First-principles data

Ti2TaAlIr4Co8 (Fmm2, orthorhombic) / DFT-r2SCAN / volume: 12.8 Å³/atom
Co3Ni2AgSb6 (R-3, rhombohedral) / DFT-PBEsol / volume: 17.4 Å³/atom
CsCoBr3 (Pm-3m, cubic) / PET-OMat-S (machine-learned potential) (remark: not the ground state) / volume: 30.1 Å³/atom
Cd3AlGa2Bi3Te3 (Cm), Cm order with 56% unlike pairs / r2SCAN+D4 / volume: 33.2 Å³/atom